DFT results

| Crystal | Symmetry | Case | Theory | Remark | Result | expt. |
|---|---|---|---|---|---|---|
| tetragonal intermetallic Ta8Nb | I4/mmm | (110)-oriented surface, 7.0 Å thick | mBEEF | - | density of states within about 0.2 eV of the Fermi energy 1.431 states/eV per atom | - |
| monoclinic intermetallic La2Sn5 | P2/m | neutral N interstitial defect, 28-atom simulation cell | HISS | - | density of states within about 0.4 eV of the Fermi energy 0.389 states/eV per atom | - |
| tetragonal Ni4Nb2TiZrSi8 | I4mm | - | SevenNet-l3i5 (machine-learned potential) | - | arithmetic mean of the Voigt and Reuss shear moduli 71.61 GPa; Young's modulus E in the Hill approximation 189.8 GPa; largest normal-mode wavenumber at the simulation cell's Brillouin-zone center 423.3 1/cm; mixing energy relative to TiNbNi2Si4 and ZrNbNi2Si4 in the P4mm structure 3.799 meV per atom; Voigt-Reuss-Hill Poisson ratio ν_VRH 0.325; longitudinal wave speed cL in a polycrystal 6.914 km/s | - |
| tin arsenide SnAs | - | (10-10) film, approx. thickness 10 Å, P instead of the outermost As | DFT-r2SCAN | - | E_vac − EF 5.02 eV | - |
| monoclinic rubidium potassium iron selenide RbKFe2Se4 | C2 | Sb-on-Se substitution (5-fold site), substitution level 1/16 | SevenNet-l3i5 (machine-learned potential) | - | substitution energy 1.18 eV | - |
| rhombohedral intermetallic Mg3TiRh4 | R-3m | (11-20)-oriented surface, 10.9 Å thick | DFT-HSE06 | doubtful: it includes the strain energy of another functional's geometry | surface energy γ 1.80 J/m² | - |
| tetragonal gallium phosphide GaP | P4_2/mnm | N-on-P substitution, substitution level 1/16 | CAM-B3LYP | - | calculated max. energy gap near EF 4.321 eV; calculated gap between the highest occupied and lowest unoccupied levels 4.321 eV | undoped GaP (sphalerite, F-43m): band gap = 2.24 eV (298 K) |
| tetragonal potassium lanthanum niobium oxide KLaNb2O6 | I-42m | (100)-oriented surface, 5.6 Å thick | DFT-r2SCAN | - | E_vac − EF 2.86 eV | - |
| tetragonal copper oxide CuO | I4/m | (100)-oriented surface, 10.3 Å thick | DFT-r2SCAN | - | E_vac − EF 4.74 eV | CuO (C2/c): work function = 5.34 eV (photoelectric threshold of semiconductor, surface possibly not fully clean) |
| Al5P2Sb3 | R3m | (11-20) surface, 4.2 Å film | HSE03 | - | conduction band minimum below the vacuum level 3.57 eV | - |
| monoclinic ruthenium oxide Ru2O5 | C2/m | - | DFT-PBEsol | - | mean atomic volume 12.6 Å^3/atom | - |
| CaGa2O4 | Fd-3m | neutral Ca vacancy, 28-atom cell | DFT-r2SCAN | - | average outward displacement of the defect's nearest neighbors 0.043 angstrom; maximum change in position of a host atom 0.111 angstrom | - |